At the DD-r2SCAN level, a substitutional Mo impurity at the Ga site in gallium nitride (in its lowest form at each charge) (remark: not checked against measurements) shows a relaxation volume (charge +3, Fermi level at the valence band top) of 7.7 Å³, a relaxation volume (charge +3, Fermi level at the conduction band bottom) of 25.8 Å³, a slope of the formation energy with tensile biaxial strain in the (001) plane (charge +3, Fermi level at the valence band top) of -266 meV/% and a slope of the formation energy with tensile strain under uniaxial stress along [100] (charge +3, Fermi level at the valence band top) of -89 meV/%.